Crystal  Space group  Functional  Result
Cu5F8  C2/m  r2SCAN meta-GGA  normalized volume derivative of the magnetic moment, (V/M)(dM/dV) 0.04; bulk modulus 8.6 GPa
Ti$_5$MoMn$_4$  P4/mmm, no. 123  r2SCAN meta-GGA  normalized volume derivative of the magnetic moment, (V/M)(dM/dV) 1.95; bulk modulus 75.4 GPa
In$_2$CrF$_4$  P2/m, no. 10  r2SCAN+U+rVV10  normalized volume derivative of the magnetic moment, (V/M)(dM/dV) 0.00; bulk modulus 34.5 GPa
Zr$_2$V$_3$Ni  R$\bar{3}$m, no. 166  r2SCAN meta-GGA  normalized volume derivative of the magnetic moment, (V/M)(dM/dV) 31.0
Mn$_2$N  Cmcm, no. 63  r2SCAN meta-GGA  normalized volume derivative of the magnetic moment, (V/M)(dM/dV) 0.74; bulk modulus 116 GPa